Formula  Case  Functional  Remark  Result
baddeleyite-type HfO2  nearest-neighbor C_O–Y_Hf pair, q = +3, 3-fold coordinated O site, host O–Hf bond lengths 2.04–2.14 Å  DFT (r2SCAN)  -  Bader charge of one O atom 1.5 Å from the defect center -1.27 e; Bader charge of one O atom 2.2 Å from the defect center -1.36 e; Bader charge of one O atom 2.3 Å from the defect center -1.33 e; Bader charge of one O atom 2.5 Å from the defect center -1.27 e; Bader charge of one Hf atom 2.5 Å from the defect center 2.54 e; Bader charge of one Hf atom 2.7 Å from the defect center 2.58 e
hydroxylated α-Al2O3(1-102) substrate with 4.1 × 10¹⁴ terminal and 4.1 × 10¹⁴ bridging OH groups per cm²  surface O atom (bonded to 2 H and Al; accepting an H bond from O, donating an H bond to O; 0.2 Å above the adsorbate-free surface's top heavy atom) beside reacted HBr (split into Br (on Al) and H (on O)), surface coverage 0.82 nm⁻²  r2SCAN on r2SCAN+rVV10 geometries  other products may be lower  ground-state Bader charge of O -1.37 e; final-state Bader charge of O, including the core-hole charge -0.90 e